First-principles data

formula, symmetry, method, calculated energy difference ΔE (absorption onset minus band gap) [eV], direct absorption edge (α = 10 μm⁻¹) [eV], 589 nm absorption coefficient due to k-conserving transitions [per μm], theoretical maximum power conversion efficiency of a 0.5 μm thick solar cell from direct absorption [%]
Zn₃Te₂Se, Cc, r²SCAN+rVV10 shifted to the HSE06 gap, 0.07, 3.38, 0.00, 15.8
TlBS2, R-3m, r²SCAN shifted to the HSE06 gap, 0.17, 2.98, 0.00, 8.6
BaCuCmS₃, Cmcm, r²SCAN shifted to the HSE06 gap, 0.57, 3.41, 0.00, 6.7
CsBiMgSe₃, P2₁/m, r²SCAN+rVV10 shifted to the HSE06 gap, 0.30, 2.87, 0.00, 10.0
YZnInTe3, Cmcm, r²SCAN+rVV10 shifted to the HSE06 gap, 0.45, 2.53, 3.8, 20.8
Fe₆OF₁₁, Amm2, r²SCAN+U shifted to the HSE06 gap, 1.48, 3.42, 0.038, 3.9
Rb₃NaCr₂Br₉, P-3m1, r²SCAN+U+rVV10 shifted to the HSE06 gap, 0.02, 0.56, 2.8, 9.8
AgAsSe2, P3m1, r²SCAN+rVV10 shifted to the HSE06 gap, 0.02, 1.10, 41, 19.9
Li₄Y₃SbSe₈, R-3m, r²SCAN shifted to the HSE06 gap, 0.70, 2.94, 0.00, 5.0
SrBiCuSe₃, P2₁/m, r²SCAN shifted to the HSE06 gap with spin–orbit coupling, 0.36, 2.10, 10, 23.7
Li₃InAs₂, Ibam, r²SCAN shifted to the HSE06 gap, 0.89, 2.21, 4.6, 10.8
Rb₂Mg₂BiAs, P4mm, r²SCAN+rVV10 shifted to the HSE06 gap, 0.14, 2.52, 5.2, 27.4